{"compound": "BaSr2CaS4", "space_group": "P2/m", "method": "DFT (r2SCAN)", "remark": "without LO-TO splitting", "highest optical phonon frequency at Γ [cm^-1]": 266}